Task: estimate the r²SCAN result for CaCdSi2O6 (C2/c).
Answer: effective hole mass mh* along the direction of largest mass 5.08 m_e, energy separation between the highest and second-highest valence bands at the VBM k-point 0.32 eV, smallest vertical gap to the next band up among states near the conduction band edge 2.65 eV, minimum energy spacing between the highest and second-highest valence bands near the band edge 0.08 eV, abs(Ec↑ − Ec↓) 0.00 eV and absolute VBM offset between spin channels 0.00 eV